First-principles data

When Co2La3C3 (P21/c, no. 14) is calculated with DFT (r2SCAN), the volume is 18.4 Å³ per atom.